Computed values

Crystal  Space group  System  Functional  Remark  Result
Ti2MoP2  P4/mbm  -  PET-OMAD-S (machine-learned potential)  -  formation energy from the elements -1.1 eV per atom
Fr4OCl2  I4/mmm  (100) surface, 8.7 Å film  DFT (r2SCAN)  -  γ_surf 0.1 J/m2
orthorhombic BaSi2  Pnma  Na substituting for Si (site 2 of 3), 1 in 16  optB88-vdW  -  M_tot per cell 0.992 μB; highest spin moment of any atom 0.308 μB
Mg3RuRh2Sn3  P-62m  (10-10) surface, 13.0 Å film  DFT-PBEsol  -  γ_surf 1.4 J/m2
Ti3Ni2Au3  P-62m  Hg dopant on an Au site, 1 in 9  DFT-PBEsol  -  substitution energy 0.6 eV
Mn2Rh9Cu  P4/mmm  neutral vacant Rh site (site 1 of 4), 48-atom cell, from the pure elements  vdW-DF2  doubtful: it includes the strain energy of another functional's geometry  E_form 0.4 eV
ordered Sn0.5Ge0.5Si2N4  Pm  -  TPSS  doubtful: it includes the strain energy of another functional's geometry  mixing energy relative to GeSi2N4 and SnSi2N4 in the P21/m structure 20.59 meV/atom
K2SrZn2Se4  C2/m  -  PBEsol+D3(BJ)  doubtful: it includes the strain energy of another functional's geometry  formation energy from the elements -1.2 eV per atom